rev-vdW-DF2 run on R-type (parallel) bilayer GaS sliding from the AbbA BccB state to the AbbA CaaC state, with -4% biaxial strain applied, stacking notation starts at the bottom, capitals mark anions (remark: not checked against measurements; this method probably binds layers somewhat too strongly) finished: interlayer binding energy per unit area = 16.46 meV/Å², activation energy for interlayer sliding = 10.76 meV per unit cell, barrier height per unit area along the sliding path = 1.040 meV/Å²
rev-vdW-DF2 run on Al2Te3 bilayer (α-In2Se3 type) with the upper layer fourfold side down on the lower layer fourfold side up, sliding from AcBbA BcCaB to AcBbA CaAbC, anion positions in capital letters, lowest atomic plane first (remark: not checked against measurements; sensitive to the choice of valence shells) finished: interlayer binding energy per unit area = 16.14 meV/Å², ideal interlayer shear strength = 284 MPa